Calculated properties

Crystal; Symmetry; System; Functional; Result
BaInP; Pnma; Sb substituting for P, 1 in 8; r2SCAN+D3(BJ)+SOC; average DOS within approximately ±0.4 eV of the Fermi level 0.173 states/eV per atom
TiV2Se6; -; neutral V vacancy in a sheet, 27-atom cell; DFT-r2SCAN; "average DOS within approximately ±0.4 eV of the Fermi level 0.389 states/eV per atom; spin polarisation in the vicinity of the Fermi level 40.54 %; cell spin magnetic moment 2.782 μB; maximum local spin moment 1.080 μB"
NbTi2SnS8; C2; Zr substituting for Ti (site 1 of 2), 1 in 8; DFT (LDA); average DOS within approximately ±0.4 eV of the Fermi level 0.329 states/eV per atom
W₂Ir₂ZrHf; No. 44; -; r2SCAN+D3(BJ); average DOS within approximately ±0.4 eV of the Fermi level 0.792 states/eV per atom